Simulation summary

compound & symmetry & theory & remark & net moment [μB per atom] & experiment \\
\hline
ordered Mg₀.₁₂₅Cd₀.₈₇₅Se & F4̄3m & r²SCAN+rVV10 & - & 0.00 & - \\
MgCdGe2P4 & I-4 & r²SCAN+rVV10 & - & 0.00 & - \\
Hf₅C₄O & C2/m & r2SCAN & - & 0.00 & - \\
Zr3FeCo8 & R3m & r2SCAN & - & 1.06 & - \\
Cd₂ZnSe₃ & Cmc2₁ & r2SCAN & - & 0.00 & - \\
Sc₃O₄Br & Cmcm & r2SCAN & - & 0.00 & - \\
Hf₂AuAl₃ & R3̄m & vdW-DF-cx & - & 0.00 & - \\
Sc₄GaTe₃ & P2/c & r²SCAN+rVV10 & - & 0.00 & - \\
Y3Rh2Au3 & P4/mmm & r2SCAN & - & 0.00 & - \\
Zn2SnSe4 & I-4 & r2SCAN & - & 0.00 & - \\
cubic Cu₃N & - & r2SCAN & - & 0.00 & - \\
Lu₂Se & P6₃/mmc & r2SCAN & - & 0.41 & - \\
ordered Sb₂Te₁.₅Se₁.₅ & Cm & r²SCAN+rVV10 & - & 0.00 & - \\
ordered Cd₀.₂₅Zn₀.₇₅O & P3m1 & r2SCAN & - & 0.00 & - \\
La3Al2 & Imm2 & r2SCAN & - & 0.00 & - \\
SrSiF6 & R-3m & r²SCAN+rVV10 & - & 0.00 & - \\
BiClF2 & P21/m & r²SCAN+rVV10 & - & 0.00 & - \\
CrMnAs₂ & Pmn2₁ & OFR2 & - & 0.26 & - \\
ZrNbN & P4/nmm & r2SCAN & - & 0.00 & - \\
CaAg₄Al & Cmmm & r2SCAN & - & 0.00 & - \\
Na2MnGeO4 & Pc & r²SCAN+U & - & 0.00 & - \\
Co2Te3O8 & C2/c & r²SCAN+U & - & 0.00 & - \\
K₂S₃ & Cmc2₁ & r2SCAN & - & 0.00 & - \\
YHf₂Ga₉ & P4/mmm & r2SCAN & - & 0.00 & - \\
YAlSe₃ & P2₁/c & HSE06 & - & 0.00 & - \\
Li2HgPb & F-43m & r²SCAN+rVV10 & - & 0.00 & - \\
GaVF₆ & R3̄ & r²SCAN+rVV10 & the magnetic order is undecided & 0.25 & - \\
Ca₆MnO₈ & Fm3̄m & r2SCAN & - & 0.00 & - \\
HgPd₄Te₃ & Imm2 & r2SCAN & - & 0.00 & - \\
Ti₄N₅ & I4/m & r²SCAN+rVV10 & - & 0.00 & - \\
Ga2BiP & I-42d & r²SCAN+rVV10 & - & 0.00 & - \\
MnFe₂O₄ & Imma & r²SCAN+U & - & 0.71 & MnFe2O4 (spinel, Fd-3m): saturation moment per atom 0.643 μB \\